First-principles data

r2SCAN meta-GGA gives MgTiW3N6 (P1, triclinic) a shear modulus of 192 GPa and a Young's modulus of 469 GPa. r²SCAN+rVV10 gives the (010) facet of InGaSeS2 (Cmc2_1, orthorhombic) a semilocal ionisation energy of 6.41 eV and a semilocal electron affinity of 4.73 eV.